DFT results

compound; space group; method; result
TaVPdAu; P4mm; r²SCAN; "nearest-neighbour bond length d(Ta–Pd) 2.71 Å; nearest-neighbour bond length d(V–Au) 2.72 Å"
SrGa4Te7; Pmn21, orthorhombic; r2SCAN+rVV10; "nearest-neighbour bond length d(Ga–Te) 2.59 Å; nearest-neighbour bond length d(Sr–Te) 3.35 Å"
Sc2NbC2; R-3m, rhombohedral; r²SCAN; "nearest-neighbour bond length d(Sc–C) 2.24 Å; nearest-neighbour bond length d(Nb–C) 2.27 Å"
La8Co3Zn2; P2/m, monoclinic; r²SCAN; "nearest-neighbour bond length d(La–Co) 2.29 Å; nearest-neighbour bond length d(La–Zn) 3.08 Å"
Ti3MoIn2; Cmmm, orthorhombic; r²SCAN; "nearest-neighbour bond length d(Ti–Mo) 2.68 Å; nearest-neighbour bond length d(Ti–In) 2.82 Å"
NbRh; P2/m, monoclinic; r²SCAN; nearest-neighbour bond length d(Nb–Rh) 2.73 Å
PtIrTe3; R-3m, rhombohedral; r2SCAN+rVV10; "nearest-neighbour bond length d(Pt–Te) 2.60 Å; nearest-neighbour bond length d(Ir–Te) 2.65 Å"
Ag5Pd2F12; P-1, triclinic; r²SCAN; "nearest-neighbour bond length d(Pd–F) 1.95 Å; nearest-neighbour bond length d(Ag–F) 2.15 Å"